Calculated properties

According to TASK, O vacancy decorated with 2 H atoms near the amorphous Al$_2$O$_3$/amorphous SiO$_2$ interface (2.6 Å into the a-Al$_2$O$_3$ from interface 1) (remark: one site in one model; shallow levels aren't counted; the passivant doesn't stay bonded at the defect; includes a wider rearrangement of the stack) has an energetically favored charge state with the Fermi level at the top of the valence band of amorphous Al$_2$O$_3$ of 4 e and a stable defect charge for the Fermi level at the bottom of the conduction band of amorphous Al$_2$O$_3$ of 0.00 e.